Calculated properties

TiNb4In [Cmmm]
functional: r²SCAN, from the Fermi surface
directionally averaged Drude plasma energy: 4.06 eV

Sr4Hg3Tl [I4/mmm]
functional: r²SCAN, from the Fermi surface
directionally averaged Drude plasma energy: 4.25 eV

HfMoN2 [Pnma]
functional: r²SCAN, from the Fermi surface
directionally averaged Drude plasma energy: 3.08 eV

LiHf4Te8 [C2/m]
functional: r²SCAN, from the Fermi surface
directionally averaged Drude plasma energy: 2.43 eV